First-principles data

- Zn2ZrO4 in C2/m: SCAN+rVV10 harmonic average of the effective mass of holes over crystal directions 1.211 m0
- BaYF5 in P4/mmm, -0.75% isotropic strain within the (001) plane: DFT (PBEsol) theoretical bandgap 6.59 eV
- Mg3Sc4Ru in P4/mmm: SOGGA11 cell volume per atom 23.2 Å3/atom
- LaNiSb2 in P4/nmm: DFT (PBEsol) theoretical bandgap 0.00 eV
- HfTaNbAu in F-43m: DFT (PBEsol) Debye temperature Θ_D from the average sound velocity 260.1 K
- Al2BP2As in I-4m2: MGGAC harmonic average of the effective mass of holes over crystal directions 0.351 m0
- Ga3AlN4 in R3m, uniaxial strain ε = +1.6% along [11-20]: GFN1-xTB (tight binding) strain energy per atom 1.413 meV per atom, tension-positive uniaxial stress 2.206 GPa
- Mg3Rh2PtIn3 in P-62m: DFT (r2SCAN) mean density of states in a window of roughly ±0.2 eV centred on E_F 0.438 states/eV per atom
- ZnCd5Te6 in P31m: DFT (r2SCAN) (remark: doubtful) static k value 10.4
- Sb3As in R-3m: DFT (PBEsol) theoretical bandgap 0.00 eV
- BaGe2Br6 in C2/m, lattice parameters set to PbGe2Br6 values: evGW0@r2SCAN theoretical E_g^dir 4.016 eV
- TlHSe in P-1: r2SCAN+D3(BJ)+SOC harmonic average of the effective mass of holes over crystal directions 1.218 m0
- ZrMoC2 in R3m: DFT (r2SCAN) cell volume per atom 14.4 Å3/atom
- Ga3AlN2Sb2 in Cm: PET-OMAD-S (machine-learned potential) (remark: without LO-TO splitting) highest Γ-point phonon frequency 893 cm-1
- V5Ge in Cmmm, under an applied pressure of 15 GPa: r2SCAN+D3(BJ)-ATM cell volume per atom 12.3 Å3/atom
- Na5BrI4 in I4/mmm: DFT (r2SCAN) (remark: without LO-TO splitting) highest Γ-point phonon frequency 185 cm-1
- MgAu2Zn in P4/mmm: r2SCAN+SOC mean density of states in a window of roughly ±0.2 eV centred on E_F 0.246 states/eV per atom
- MgScCuZn in F-43m: DFT (PBEsol) Debye temperature Θ_D from the average sound velocity 391.8 K
- H5NCl2 in Imm2: AFQMC cohesive energy of the solid 3.067 eV per atom
- CrB4 in Immm, -0.8% isotropic strain within the (001) plane: hybrid DFT (HSE06) softest optical mode frequency at q = 0 (negative if unstable) 402.4 cm-1
- Na2KAt3 in P-3m1: TM cell volume per atom 38.6 Å3/atom
- Ag2CuVTe4 in P-42m: DFT (PBEsol) C33 47.96 GPa, C44 11.06 GPa, polycrystalline Poisson's ratio ν (Hill average) 0.299, longitudinal sound velocity v_l (polycrystalline) 2.579 km/s, polycrystalline transverse sound velocity 1.380 km/s, Debye temperature Θ_D from the average sound velocity 150.3 K
- GaIn3N4 in Pmn2_1: DFT (r2SCAN) formation energy per atom -0.22 eV per atom
- BaSrPt2Ge6 in Amm2, uniaxial strain ε = -1% along [001]: DFT (r2SCAN) cell parameter a 6.448 angstrom, cell parameter along the b axis 6.491 angstrom, unit-cell edge length c 10.06 angstrom, density 8.285 g/cc, mean nearest-neighbour distance 2.681 angstrom, shortest Ge–neighbor distance in the first coordination shell 2.497 angstrom